| compound | system | functional | remark | result |
|---|---|---|---|---|
| sp²-hybridized amorphous BN | reaction B-N + HF → B-F + H-N of one molecule with one B-N bond, at one 1.48 Å bond picked for a low transition state, with the attacked B bonded to 3 N, and the leaving N to 3 B at angles of 102° and 143° to the bond, before the molecule comes | r²SCAN+rVV10 | the glass is a bond-switching model | partial charge of the attacked boron from Bader analysis 2.28 e; partial charge (Bader) on the leaving N -2.26 e |
| substitutional tungsten (W_Ga) with additional hydrogen near the a-HfO2/a-InGa3Zn2O8 heterointerface | 5.8 Å deep in a-InGa3Zn2O8, measured from interface 1 | HSE06 | one site in one model; includes a wider rearrangement of the stack; not checked against measurements | ΔE of the passivation reaction with H2 molecules as reference, E_F = midgap of a-InGa3Zn2O8 (ΔE < 0 exothermic) -1.74 eV |